DFT results

monoclinic hafnium(IV) oxide [P2_1/c, no. 14], Ru interstitial migration, path: the lowest for long-range travel within one plane, charge +1 by GGA-PBEsol (remark: the supercell may bias an open shell's anisotropy; not checked against measurements) -> slope of the migration barrier with tensile biaxial strain in the (001) plane 27 meV/%, slope of the migration barrier with tensile strain under uniaxial stress along [100] -88 meV/%
4H-carborundum, Co interstitial migration, path: the lowest for long-range travel within one plane, charge +1 by GGA-PBEsol (remark: the supercell may bias an open shell's anisotropy; not checked against measurements) -> slope of the migration barrier with tensile biaxial strain in the (001) plane -112 meV/%, slope of the migration barrier with tensile strain under uniaxial stress along [100] (minimum over orientations) -77 meV/%, slope of the migration barrier with tensile strain under uniaxial stress along [100] (maximum over orientations) -2 meV/%